First-principles data

Ag₆InSb (space group I4/mmm)
functional: GGA-PBEsol
calculated band gap E_g: 0.0 eV

V₂FeGa (space group Ama2)
functional: GGA-PBEsol
calculated band gap E_g: 0.0 eV

BaPd2SnSb (space group P21/m), (010) surface, 7.0 Å film
functional: r2SCAN+SOC
calculated band gap E_g: 0.0 eV

B₃NPAs (space group Cm), (010) slab, 8.9 Å thick layer
functional: GGA-PBEsol
calculated band gap E_g: 1.0 eV

Ir₂Si (space group Pnma), (010) slab, 6.0 Å thick layer
functional: HSE06
calculated band gap E_g: 0.0 eV

Au2Ag8In (space group C2/m), (001) surface, 12.5 Å film
functional: HSE06
calculated band gap E_g: 0.0 eV

RhAl₃ (space group P6₃/mmc), (112̄0) slab, 8.5 Å thick layer
functional: HSE06
calculated band gap E_g: 0.0 eV

PdNiCu4, (110) film, about 9 Å thick, with Ag for the outermost Cu
functional: HSE06
calculated band gap E_g: 0.0 eV

La2ZnCrO6 (space group R-3), (11-20) surface, 5.5 Å film
functional: HSEsol
calculated band gap E_g: 3.0 eV

LaRu₂Sb₂, (101)-oriented slab, ~8 Å thick, indexed on the ordered crystal's axes, outermost Sb replaced by P
functional: HSE06
calculated band gap E_g: 0.0 eV

Co₂CuAl₃ (space group P4/mmm), (101) slab, 10.8 Å thick layer
functional: HSE12s
calculated band gap E_g: 0.0 eV

Sr2BeP2 (space group Cmc21), (100) surface, 7.9 Å film
functional: GGA-PBEsol
calculated band gap E_g: 0.8 eV

Zr₂TiN (space group Immm)
functional: vdW-DF3-opt2
calculated band gap E_g: 0.0 eV

Ti₂TaZn (space group P4/mmm), (110) slab, 4.5 Å thick layer
functional: GGA-PBEsol
calculated band gap E_g: 0.0 eV

NaAlSe₂ (space group I4/mcm), (100) slab, 15.1 Å thick layer
functional: HISS
calculated band gap E_g: 3.8 eV

GdHg, (110)-oriented slab, around 13 angstroms thick, outermost gadolinium swapped out for lutetium
functional: HSE06
calculated band gap E_g: 0.0 eV